Simulation summary

According to r²SCAN+U+rVV10, MnPO4·6H2O [P1] has a formation energy per atom of -1.37 eV atom⁻¹. At the r²SCAN level, Cr3O4(OH)2 [C2/m] shows a formation energy per atom of -2.00 eV atom⁻¹. According to r²SCAN+U, NaCoF3 [Pnma] has a formation energy per atom of -2.63 eV atom⁻¹. According to r²SCAN+rVV10, KBaAs [P6_3/mmc] has a formation energy per atom of -0.85 eV atom⁻¹.